First-principles data

At the r²SCAN level, Hf4Al2CN (space group P-3m1) shows an avg. Bader charge (Hf) of 1.50 e, an avg. Bader charge (Al) of -0.89 e, an avg. Bader charge (C) of -2.22 e and an avg. Bader charge (N) of -1.99 e.

At the r²SCAN level, CaNiZn (space group P63/mmc) shows an avg. Bader charge (Ca) of 1.37 e, an avg. Bader charge (Ni) of -0.89 e and an avg. Bader charge (Zn) of -0.47 e.